First-principles data

DFT-LDA predicts that MnRu3Ga2 in P-3m1 has a theoretical band gap of 0.00 eV.